Calculations on an O atom (of a hydroxyl; neighbours Ga at 1.87 Å (which has 4 O), In at 2.21 Å (6 O); H at 0.991 Å; 0.99 Å from the defect) at interstitial H (charge +1; as a hydroxyl; nearest metals Ga at 2.4 Å, Ga at 2.5 Å, In at 2.5 Å, In at 2.6 Å and Zn at 3.3 Å) in amorphous form of InGaZnO4 with LAK with a full core hole on r2SCAN geometries (remark: such values missed their lab check; a learned potential made the glass) yield an O K-edge XAS onset shift vs. the same atom in the defect-free structure of 2.16 eV and an O K-edge XAS spectral centroid relative to that of the same atom in the absence of the defect of 0.93 eV.